Calculated properties

MoS2Se6W3 [P3m1] (+1.2% uniaxial strain along [11-20]) was studied in PET-OMat-S+D3(BJ) (machine-learned potential), where its energy relative to the unstrained cell equals 1.524 meV/atom and its uniaxial stress, positive in tension equals 2.087 GPa. Within LDA (VWN), MoS2Se2W [P3m1] (+2.4% biaxial strain in the (0001) plane, other dimensions held) (remark: doubtful: it includes the strain energy of another functional's geometry) is found to have an energy relative to the unstrained cell of 29.75 meV/atom. Within PBE, rhombohedral BiAlO3 [R3c] (+5.4% shear strain between [0001] and [1-100]) is found to have an energy relative to the unstrained cell of 5.609 meV/atom and a shear stress of 2.803 GPa. Within PBEsol, YPtSb [F-43m] (+2% biaxial strain in the (001) plane) is found to have an energy relative to the unstrained cell of 10.66 meV/atom and a mean in-plane stress, positive in tension of 3.586 GPa. Within PET-OMat-S (machine-learned potential), HfZr7N8 [I4/mmm] (+2% uniaxial strain along [100], other dimensions held) is found to have an energy relative to the unstrained cell of 6.728 meV/atom and a uniaxial stress, positive in tension of 8.553 GPa. rocksalt ytterbium monoselenide [Fm-3m] (+2% biaxial strain in the (001) plane) was studied in PET-OMat-S+D3(BJ) (machine-learned potential), where its energy relative to the unstrained cell equals 12.56 meV/atom and its mean in-plane stress, positive in tension equals 4.356 GPa. Within PET-OMat-S (machine-learned potential), PdSeO4 (palladium selenate) [C2/c] (+1.2% shear strain between [100] and [010]) is found to have an energy relative to the unstrained cell of 0.172 meV/atom and a shear stress of 0.267 GPa. FeNi6Pt [Cmcm] (+1.5% biaxial strain in the (010) plane) was studied in EAM (force field), where its energy relative to the unstrained cell equals 5.155 meV/atom and its mean in-plane stress, positive in tension equals 4.851 GPa. Within PBEsol, GaAl [R-3m] (-1.5% biaxial strain in the (10-10) plane) (remark: doubtful) is found to have an energy relative to the unstrained cell of 1.142 meV/atom. Within MACE-MPA-0 (machine-learned potential), PbSn [R-3m] (+1.5% biaxial strain in the (10-10) plane) is found to have an energy relative to the unstrained cell of 1.881 meV/atom and a mean in-plane stress, positive in tension of 0.675 GPa. Ba2ZrTiO6 [P4/mmm] (+3% uniaxial strain along [110], other dimensions held) was studied in PET-OMat-S+D3(BJ) (machine-learned potential), where its energy relative to the unstrained cell equals 10.84 meV/atom and its uniaxial stress, positive in tension equals 8.059 GPa. Within PET-OMAD-S (machine-learned potential), rocksalt lithium chloride [Fm-3m] (+0.8% biaxial strain in the (110) plane) is found to have an energy relative to the unstrained cell of 0.471 meV/atom and a mean in-plane stress, positive in tension of 0.563 GPa. Ba2O9SrTi3 [P4mm] (+1.5% biaxial strain in the (100) plane, other dimensions held) was studied in rigid-ion Morse (force field) (remark: doubtful), where its energy relative to the unstrained cell equals 6.065 meV/atom and its mean in-plane stress, positive in tension equals 4.949 GPa. CuPt-ordered AsIn2Sb (-0.5% biaxial strain in the (10-10) plane) was studied in CHGNet 0.3.0 (machine-learned potential), where its energy relative to the unstrained cell equals 0.047 meV/atom and its mean in-plane stress, positive in tension equals -0.047 GPa. RbF [Fm-3m] (+2% uniaxial strain along [110]) was studied in LDA, where its energy relative to the unstrained cell equals 0.679 meV/atom and its uniaxial stress, positive in tension equals 0.654 GPa. Within PET-OMAD-S (machine-learned potential), AuMgPd6 [P4/mmm] (+3% biaxial strain in the (110) plane) is found to have an energy relative to the unstrained cell of 21.08 meV/atom and a mean in-plane stress, positive in tension of 7.329 GPa. Within rev-vdW-DF2, Hf3S4Se2 [P-3m1] (+2% biaxial strain in the (0001) plane) is found to have an energy relative to the unstrained cell of 8.855 meV/atom and a mean in-plane stress, positive in tension of 2.994 GPa. hexagonal WC [P-6m2] (+1% biaxial strain in the (0001) plane, other dimensions held) was studied in PET-OMat-S (machine-learned potential), where its energy relative to the unstrained cell equals 5.728 meV/atom and its mean in-plane stress, positive in tension equals 8.474 GPa. Within LDA, a sheet of Pb2SSe (+1% biaxial strain in its plane) is found to have an energy relative to the unstrained cell of 2.347 meV/atom and a mean in-plane stress, positive in tension of 0.869 N/m. GeN8Si5 [Pm] (-0.8% biaxial strain in the (001) plane) was studied in GFN1-xTB (tight binding), where its energy relative to the unstrained cell equals 1.502 meV/atom and its mean in-plane stress, positive in tension equals -2.614 GPa. MoSTe [R3m] (+2% uniaxial strain along [1-100], other dimensions held) was studied in rVV10, where its energy relative to the unstrained cell equals 4.086 meV/atom and its uniaxial stress, positive in tension equals 2.914 GPa. Within r2SCAN+rVV10, 1T-HfSe2 [P-3m1] (+3% biaxial strain in the (0001) plane) is found to have an energy relative to the unstrained cell of 19.51 meV/atom and a mean in-plane stress, positive in tension of 4.000 GPa. Within PET-OMat-S (machine-learned potential), RbAu (rubidium auride) [Pm-3m] (+0.75% biaxial strain in the (001) plane) is found to have an energy relative to the unstrained cell of 0.302 meV/atom and a mean in-plane stress, positive in tension of 0.177 GPa. Fe3O10P2 [C2/m] (+1% uniaxial strain along [100]) was studied in MACE-MPA-0 (machine-learned potential), where its energy relative to the unstrained cell equals 0.459 meV/atom and its uniaxial stress, positive in tension equals 1.228 GPa.